* V_O near the interfaces of SiO2 on polar-terminated Al0.25Ga0.75N, a-SiO2/Al0.25Ga0.75N(000-1) N-face, interface 2, 4.7 Å into the a-SiO2, site bonded to 2 Si: HSE06 (remark: one site in one model; its rebonding leaves an atom further out short of a bond; this method missed its lab check) transition level above valence band of Al0.25Ga0.75N (+2/0) 1.49 eV, transition level below conduction band of Al0.25Ga0.75N (+2/0) 2.23 eV, transition level above valence band of amorphous SiO2 (+2/0) 2.32 eV, transition level below conduction band of amorphous SiO2 (+2/0) 5.15 eV